Simulation summary

compound, symmetry, method, reflectivity (450 nm) [%], reflectivity (550 nm) [%], reflectivity (633 nm) [%], reflectivity (650 nm) [%]
Sr-Ir-Zn compound Sr2Ir2Zn3, C2/m, r2SCAN meta-GGA, 46, 54, 56, 56
chromium tetraboride (CrB4), Immm, r2SCAN meta-GGA, 45, 45, 45, 45
Li-Pd-Au-Cd compound Li2PdAuCd4, P4/mmm, r2SCAN meta-GGA, 41, 75, 86, 87
Sr2Rh3IrGa4, P-4m2, r2SCAN meta-GGA, 55, 59, 63, 63